{"formula": "Cd3HgZn2TeSe5", "sg": "Cm", "xc": "LDA", "ΔE_mix vs. Cm Cd3HgZn2Te6 and Cm Cd3HgZn2Se6 [meV per atom]": 8.036}
{"formula": "Cd3HgZn2Te3Se3", "sg": "Cm", "xc": "optPBE-vdW", "ΔE_mix vs. Cm Cd3HgZn2Te6 and Cm Cd3HgZn2Se6 [meV per atom]": 9.391}